First-principles data

Q: What does HSE give for v_Ge in zinc-blende SiGe in F-43m (an ordered alloy, charge -1, spin 1/2, about Cs symmetry, nucleus: Ge with 4 Si at 2.40 to 2.46 Å, 2.46 Å from the atom with the most spin) (remark: a lower, rearranged state exists; the state is in doubt; the ground state is unsure; the isotropic part lacks core polarization)?
A: The smallest-magnitude principal value of the ⁷³Ge hyperfine tensor is -17.2 MHz, the intermediate-magnitude principal value of the ⁷³Ge hyperfine tensor is -17.9 MHz and the largest-magnitude principal value of the ⁷³Ge hyperfine tensor is -25.9 MHz.

Task: estimate the HSE result for C_Zn in dizinc stannate in P4122 (site 4a, first coordination shell 6 × O, average site–O distance 2.13 Å).
Answer: nearest-neighbour C–O distance, charge state +2 1.28 Å and displacement of C from the lattice site in charge state +2 1.00 Å

Q: What does r2SCAN + T-matrix and Boltzmann transport give for Al_Hf in monoclinic hafnium(IV) oxide (defects of charge +1 at 1×10²⁰ cm⁻³, no scattering by free electrons or holes, mean over crystal directions) (remark: this method missed its lab check on dopants that give free carriers; the defect's scattering is probably a little low; the host's anharmonic force constants fit less well than usual)?
A: The lattice thermal conductivity reduction at 300 K is 29 % and the additional thermal resistivity at 300 K is 32 m K/kW.

Q: What does rev-vdW-DF2 give for Ru(acac)2(CO)2 adsorbed on Ru(0001) (acac: acetylacetonate) (remark: this method missed its lab check)?
A: The surface binding energy of the adsorbate, Eb (negative if bound) is -2.88 eV and the formation energy referenced to solid Ru and gas-phase CH4, H2O and H2 is 11.53 eV.

Q: What does HSE06 on r2SCAN geometries give for an O atom (bonded to 4 In at 2.19 to 2.28 Å) in amorphous In-Ga-Zn-O (In:Ga:Zn = 4:2:3) (quenched structure 4, no defects) (remark: such values missed their lab check; a learned potential made the glass)?
A: The ¹⁷O quadrupole coupling C_Q (eQV_zz/h) is -2.49 MHz.

Task: estimate the r²SCAN result for an unsupported (111) film with a thickness of 2.3 nm, made of aluminium in Fm-3m (10 monolayers, 300 K, transport along [10-1], projected onto atomic spheres).
Answer: proportion of the total ballistic conductance G_bal in atomic plane 1, counting from the top 11.6 %, proportion of the total ballistic conductance G_bal in atomic plane 2, counting from the top 10.2 %, proportion of the total ballistic conductance G_bal in atomic plane 3, counting from the top 9.8 %, proportion of the total ballistic conductance G_bal in atomic plane 4, counting from the top 9.2 % and proportion of the total ballistic conductance G_bal in atomic plane 5, counting from the top 9.2 %

Task: estimate the r²SCAN result for the L12 Al3Sc(111) / about 10 Å of melt-quenched TiN / L12 Al3Sc(111) junction (mean of 3 small samples, listed from the bottom up, close-packed rows parallel, the two leads twinned) (remark: this method missed its lab check; a learned potential made the glass; the film has reacted with the leads; it has moments that may be an artifact).
Answer: rigid work of separation at the weakest rigid cut 2.50 J m⁻²

Task: estimate the r2SCAN+rVV10//rev-vdW-DF2 result for an adlayer of HfCp on Si-terminated HfSi(210) (axes b < c < a) (1.07 nm² surface supercell) (remark: not checked against measurements; a forced packing, past saturation).
Answer: average formation energy per adsorbate with respect to solid Hf, CH4 gas and H2 gas, 5.6 adsorbates/nm² 5.98 eV

Task: estimate the rev-vdW-DF2 result for Ag in place of one Al atom 2.2 Å below the Al/Ir-terminated IrAl(110) surface.
Answer: Ag height above the topmost atoms of the clean surface -2.24 Å, off-site relaxation distance of silver 0.01 Å, shortest Ag–Ir distance 2.64 Å, shortest Ag–Al distance 2.98 Å, Bader effective charge of Ag 0.01 e and Δr_max (host atoms) 0.15 Å

Task: estimate the ωB97M-V//ωB97X-D3(BJ) result for the gas-phase dissociation Mo(C6H6)(CO)2⁻ → Mo(C6H6)(CO)⁻ + CO (remark: not checked against measurements).
Answer: 0 K dissociation energy 2.31 eV

Q: What does PBE0-D3(BJ)//ωB97X-D3(BJ) give for the dissociation of an isolated PtBr3 molecule into PtBr2 and Br⁻ upon capture of a free electron (remark: not checked against measurements)?
A: The reaction threshold energy from thermochemistry at 0 K is -1.63 eV.

Task: estimate the GGA-PBEsol result for the (311) twin boundary in β-Ga2O3 (remark: not checked against measurements; a lower structure may exist).
Answer: grain boundary energy 1.285 J m⁻²

Q: What does harmonic transition-state theory on r2SCAN+rVV10//rev-vdW-DF2 give for the reaction cyclo[CCCHCHCH]* → CCHCHCHC* on Si-terminated C49-TiSi2(021) (axes a < c < b) (remark: the same calculation in rev-vdW-DF2 missed its lab check on barriers; a much lower path may exist)?
A: The log10 of the forward rate constant in s⁻¹ at 200 °C is -2.7, the log10 of the forward rate constant in s⁻¹ at 300 °C is 0.2, the log10 of the forward rate constant in s⁻¹ at 400 °C is 2.3 and the log10 of the reverse rate constant in s⁻¹ at 300 °C is 1.8.

Q: What does rev-vdW-DF2 give for the band of the Si-H stretch of SiH bonded to three Si (2 modes per cell) at the reacting site after the step Cl* + H* → HCl(g) (with one atom from each of two neighbouring top atoms that aren't dimerised (SiH-Cl and SiH-H); each site atom also has an outer H) on H/Si(001)-(2×1) (fully covered apart from the reacting sites) (2.4 nm² supercell) (remark: the product may have lower forms)?
A: The intensity-weighted mean harmonic frequency is 2081 cm⁻¹.

Task: estimate the harmonic transition-state theory on r2SCAN+rVV10//rev-vdW-DF2 result for the reaction Al(CH3)2Cl2* + Rh(PF3)2* → Rh(CH3)(PF3)2* + Al(CH3)Cl2* on the Al/Rh-terminated RhAl(110) surface (remark: the same calculation in rev-vdW-DF2 missed its lab check on barriers).
Answer: base-10 logarithm of the per-site forward rate constant in s⁻¹ at 200 °C and unit coverages -4.3, base-10 logarithm of the per-site forward rate constant in s⁻¹ at 300 °C and unit coverages -1.3, base-10 logarithm of the per-site forward rate constant in s⁻¹ at 400 °C and unit coverages 0.7 and common logarithm of the rate constant of the back reaction in s⁻¹ per site, at 300 °C and unit coverages -0.4

Task: estimate the ωB97M-V//ωB97X-D3(BJ) result for the gas-phase ion-pair process e⁻ + Si3H8 → Si2H5⁺ + SiH3⁻ + e⁻ (remark: not checked against measurements).
Answer: reaction threshold energy from thermochemistry at 0 K 9.29 eV

Q: What does B3LYP-D4/C-PCM with no outer waters give for aqueous-phase [BiF2(OH)(H2O)2] (distorted square pyramid, spin multiplicity 1)?
A: The shortest bismuth–fluorine bond length is 2.150 Å, the max. Bi-F bond distance is 2.160 Å, the Bi–O(hydroxide) bond distance is 2.132 Å, the shortest Bi–OH2 bond length is 2.651 Å and the maximum Bi–O distance to coordinated water is 2.684 Å.

Q: What does r2SCAN+rVV10//rev-vdW-DF2 give for C/γ-TiAl(110) (Al-terminated) (1.37 nm² surface supercell) (remark: not checked against measurements; the surface itself rearranges; lies above a mixture of thinner and denser layers in rev-vdW-DF2; the slab's lower magnetic state isn't used)?
A: The average formation energy per adsorbate with respect to CH4 and H2 gases, 4.4 adsorbates/nm² is 1.57 eV and the average formation energy per adsorbate with respect to CH4 and H2 gases, 6.6 adsorbates/nm² is 1.56 eV.

Task: estimate the harmonic transition-state theory on r2SCAN+rVV10//rev-vdW-DF2 result for CH2NH2* dissociation to CH2* and NH2* on the Si termination of ZrSi2(021) (c < a < b setting) (remark: the same calculation in rev-vdW-DF2 missed its lab check on barriers).
Answer: log10 of the forward rate constant in s⁻¹ at 200 °C -4.2, log10 of the forward rate constant in s⁻¹ at 300 °C -1.1, log10 of the forward rate constant in s⁻¹ at 400 °C 1.0 and common logarithm of the rate constant of the back reaction in s⁻¹ per site, at 300 °C and unit coverages -10.7

Q: What does r2SCAN+rVV10 give for SiH4 adsorbed on fluorinated wurtzite ZnO(0001), with 5.6 bridging F per nm² (coverage 0.92 × 10¹⁴ cm⁻², molecular state) (remark: the slab has an unscreened polarization field; a bond of the surface opens)?
A: The slab deformation energy is 1.51 eV, the adsorbate deformation energy is 1.49 eV, the interaction energy of the deformed adsorbate and surface is -3.51 eV, the nonlocal dispersion contribution to the adsorption energy is -0.22 eV, the change in zero-point energy upon adsorption is 0.14 eV and the highest harmonic vibrational frequency of the adsorbate is 2253 cm⁻¹.

Task: estimate the r²SCAN result for H migration by the interstitial mechanism in V2AlC in P63/mmc (at the highest saddle for diffusion within the (001) plane, H next to 1 Al and 2 V) (remark: rough, from a coarse k-mesh).
Answer: defect relaxation volume 2.3 Å3

Q: What does HSE06 on r2SCAN geometries give for an In atom (bonded to 6 O; to 5 O without the defect; 2.86 Å from the defect) at interstitial H (charge -1; as a hydroxyl; nearest metals Ga at 2.7 Å, In at 2.7 Å, In at 2.8 Å, In at 2.9 Å and In at 3.1 Å) in amorphous In-Ga-Zn-O (In:Ga:Zn = 2:2:1) (remark: such values missed their lab check, which had only other elements; a learned potential made the glass; metals trap two of the electrons, and in HSE06 such forms are almost never as stable as charge +1)?
A: The ¹¹⁵In C_Q is -217 MHz.

Q: What does HSE give for the oxygen vacancy with adjacent nitrogen substitution (2 N for 2 O) close to the interface of amorphous SiO2 on amorphous InGaZnO4 (model 2) (within non-crystalline InGaZnO4, 1.3 Å from interface no. 2) (remark: one site in one model; the glass itself may hold the carrier; a nearby site is lower; a lower state of another sort isn't counted; the defect moves or rebonds away from this site; includes a wider rearrangement of the stack; an unsure charge correction; this method missed its lab check)?
A: The (+4/+3) charge transition level above the VBM of amorphous InGaZnO4 is 0.84 eV.

Q: What does rev-vdW-DF2//r2SCAN+rVV10 give for the etch step *AlBr + *Br → AlBr2(g) (the Al is an adatom, and takes Br from the terrace) on NiAl(110) surface carrying 4.3 Br atoms per nm² on its terrace (surface unit cell of 0.92 nm²) (remark: not checked against measurements; the open-shell product is less sure)?
A: The highest overall barrier between any state and a later state, with the desorption step counted is 3.13 eV.

Task: estimate the HSE06-D3(BJ)//r2SCAN+rVV10 result for tetrakis(dimethylamido)hafnium adsorbed on a full inhibitor layer of butylphosphonic acid (bound by BuPO3H2 + OH* → PC4H10O3* + H2O; 3.4 per nm²), less one molecule per cell, on amorphous TiO2 surface with an OH density of 4.1 nm⁻² (1.46 nm² surface unit cell) (remark: not checked against measurements; a better pose may have been missed; one patch of a glass that a learned potential made; the adsorbed precursor has a lower state, perhaps behind a barrier; the reference layer relaxed to a lower form).
Answer: energy change on adsorption of the intact molecule (negative if bound) -0.70 eV

Q: What does RPBE//rev-vdW-DF2 give for the reaction Ta(NH3)Br3* → Ta(NH3)Br2* + Br* on N-terminated ε-TaN(10-11)?
A: The activation energy (Ea) relative to the adsorbed reactant state is 0.09 eV.

Task: estimate the B2GP-PLYP-D3(BJ)//ωB97X-D3(BJ) result for the CO⁺ + Fe(CO)4 + 2e⁻ fragmentation channel of gas-phase Fe(CO)5 under electron impact (remark: this method's mean absolute error is over its lab check's limit; the double hybrid and the other functionals disagree; a ground state's spin is unsure; spin-contaminated).
Answer: reaction threshold energy from thermochemistry at 0 K 17.39 eV

Task: estimate the scalar-relativistic Hartree-Fock result for an isolated pair of neutral Li and Cu atoms (lowest electronic state found, relative to the separate atoms) (remark: not checked against measurements).
Answer: interatomic potential at 0.7 Å 65.73 eV, interatomic potential at 0.8 Å 39.73 eV, interatomic potential at 0.9 Å 24.64 eV, interatomic potential at 1 Å 15.78 eV, interatomic potential at 1.1 Å 10.52 eV and interatomic potential at 1.2 Å 7.244 eV

Q: What does PBEsol on HSE06 geometries give for B_C in 4H-carborundum (4H polytype, charge +1, spin 1, on the quasi-cubic site of C, about Cs symmetry, nucleus: Si with 4 C at 1.88 to 1.90 Å, 3.21 Å from the atom with the most spin) (remark: the ground state is unsure; the isotropic part lacks core polarization)?
A: The ²⁹Si a_iso is 3.48 MHz and the ²⁹Si dipolar hyperfine coupling T (A∥ = a_iso + 2T) is 0.58 MHz.

Q: What does LAK on r2SCAN geometries give for an O atom (bonded to 2 Ga and 1 Zn at 1.83 to 1.95 Å) in low-density amorphous InGaZnO4 (5.53 g/cm³) (quenched structure 5, no defects) (remark: such values missed their lab check; a learned potential made the glass)?
A: The ¹⁷O quadrupole coupling C_Q (eQV_zz/h) is 4.56 MHz.

Q: What does ωB97M-V/SMD//B3LYP-D4 with 12 explicit outer waters give for the monocation [Co(H3SiO4)(H2O)5]⁺ in water solution (octahedral, quartet, ligand bound by 1 O, protonated at O ×3; ligand, in any protonation state: silicate)?
A: The Σq_IAO(outer H2O) is 0.38 e.

Task: estimate the r²SCAN result for the N dopant at the O site of amorphous Ga-Zn-O with cation ratio Ga:Zn = 1:5 (on a fourfold-coordinated O site with Zn neighbors at 1.93, 1.95, 1.95 and 2.02 Å in the defect-free host) (remark: a learned potential made the glass; not checked against measurements, and a related check on crystals missed; one site in one model).
Answer: reaction energy ΔE for V_O (charge 0) + ½N2 → filled site (charge -1) with EF at the conduction band minimum (negative if favourable) -0.02 eV and reaction energy ΔE for V_O (charge +2) + ½N2 → filled site (charge -1) with EF at the conduction band minimum (negative if favourable) -1.52 eV